Calculated properties

With GGA-PBEsol, we obtain for hexagonal La2O2S [P-3m1] a calculated band gap of 2.98 eV. Calculations on a 2D slab of Pt1 Te1 [R-3m] (thickness of 2 layers) with PBE+SOC yield a work function of 4.49 eV. With GGA-PBEsol, we obtain for the point defect Pt_Au in Au1 In1 Te2 [R3m] (1 in every 7 substituted) a lattice constant a of 4.511 Å, a lattice constant c of 22.06 Å, a mean distance from the doped site to its 4 nearest neighbours of 2.583 Å and a change in volume per atom of -0.915 %. Calculations on the neutral point defect V_N (next to 6 Nb) in C2 N2 Nb3 Zr1 [P3m1] (supercell of 32 atoms) with AM05 yield a density of states within about 0.4 eV of the Fermi level of 0.378 states/eV per atom.